When a surface N atom (bonded to 3 H and Al; donating 2 H bonds to F, donating an H bond to N; 0.1 Å above the adsorbate-free surface's top heavy atom) beside intact adsorbed WF6 on AlN(10-10) surface with every topmost Al capped by one NH2 and every topmost N by one H (surface concentration Γ = 1.08 nm⁻²) is calculated with HSE06 ΔSCF on r2SCAN+rVV10 geometries (remark: its lab check passed, but had no case like this; at best metastable, as a reacted form is lower; a bond of the surface opens), the N 1s core ionization energy (relative to the vacuum level of the surface with no adsorbate, calibrated using one experimental peak) is 404.25 eV and the ΔE_B(N 1s) relative to the substrate line is 3.31 eV.